DFT-LDA run on ordered Ba0.5Sr0.5RuO3 (P4/mmm), -1.5% biaxial strain in the (001) plane (remark: doubtful) finished: spin polarisation near the Fermi level = 9.70 %, largest spin moment on one atom = 0.846 μB
r2SCAN+rVV10 run on PbRu2SnO6 (P4/mmm) finished: spin polarisation near the Fermi level = -31.01 %
r2SCAN+rVV10 run on V2STe2 (P-6m2), +5.4% shear strain between [1-100] and [11-20] finished: spin polarisation near the Fermi level = 60.02 %, largest spin moment on one atom = 1.968 μB
DFT (PBEsol) run on Cu2CdSnO4 (P-3m1), -0.5% biaxial strain in the (10-10) plane finished: spin polarisation near the Fermi level = -34.79 %, largest spin moment on one atom = 0.175 μB, energy relative to the unstrained cell = 0.511 meV/atom, mean in-plane stress, positive in tension = -0.970 GPa
DFT (PBE) run on ordered CrP0.5As0.5 (Pmn2_1), +2% uniaxial strain along [010] finished: spin polarisation near the Fermi level = 36.71 %, largest spin moment on one atom = 0.964 μB, uniaxial stress, positive in tension = 3.325 GPa
DFT (PBEsol) run on CuWN2 (P6_3/mmc) finished: spin polarisation near the Fermi level = -51.70 %, largest spin moment on one atom = 0.344 μB
DFT (PBEsol) run on Co2CuIn (P3m1) (remark: doubtful) finished: spin polarisation near the Fermi level = -50.84 %
DFT-LDA run on CoO2, two-dimensional crystal, +3.2% uniaxial strain in its plane, at right angles to a shortest lattice vector (remark: doubtful: the smearing may have much effect on the result) finished: spin polarisation near the Fermi level = -57.44 %, largest spin moment on one atom = 0.682 μB
DFT (PBE) run on Li2FeTe2 (P-4m2), +0.5% biaxial strain in the (001) plane (remark: not the ground state) finished: spin polarisation near the Fermi level = -98.07 %, largest spin moment on one atom = 3.334 μB, energy relative to the unstrained cell = 0.195 meV/atom, mean in-plane stress, positive in tension = 0.225 GPa
r2SCAN meta-GGA run on Ca2TiVO6 (P4/mmm), at 1.5 GPa finished: spin polarisation near the Fermi level = 99.52 %
DFT (PBE) run on Mn3RuSn4 (R3), at 4 GPa (remark: doubtful) finished: spin polarisation near the Fermi level = -37.79 %
DFT (PBE) run on Ca2RuSnO6 (P4/mmm) (remark: doubtful) finished: spin polarisation near the Fermi level = -32.77 %, largest spin moment on one atom = 1.319 μB